Computed values

Compound; Space group; System; Theory; Result
LaPt2Si2; P4/nmm; (101) surface; r²SCAN+rVV10; electron work function 3.04 eV
AlY3O; No. 221; -; RPA on RPBE's orbitals, for r²SCAN+rVV10's lowest face; RPA surface energy 1.22 J m-2